Compound	System	Functional	Remark	Intrinsic-atomic-orbital (IAO) charge of O (ground state) [e]
Al2O3 on cation-terminated In0.5Ga0.5As(001)	O atom (bonded to 2 Al at 1.71 to 2.11 Å and 1 Ga at 1.85 Å; 1.5 Å from the defect's centre; 0.9 Å into the amorphous Al2O3 from the interface) at an O vacancy (charge +2; at the interface) in a stack	HSE06	one small model of the interface; the alloy is an ordered stand-in	-0.85
SiO2 on Si(111)	O atom (bonded to 2 Si at 1.63 to 1.64 Å with an angle of 150°; 0.0 Å from the defect's centre; 4.2 Å into the amorphous SiO2 from the interface) at an O dangling bond (backed by one Si) (charge +1; 4.2 Å into the amorphous SiO2 from the interface) in a stack	HSE06	one small model of the interface; atoms move off their sites; the defect has rebonded away from its first site	-0.92
SiO2 on 4H-SiC(11-20)	O atom (bonded to 2 Si at 1.61 to 1.62 Å with an angle of 116°; 4.1 Å from the defect's centre; 1.4 Å into the amorphous SiO2 from the interface) at Si on C's site (charge 0; 2.0 Å into the 4H-SiC from the interface) in a stack	HSE06	one small model of the interface	-0.92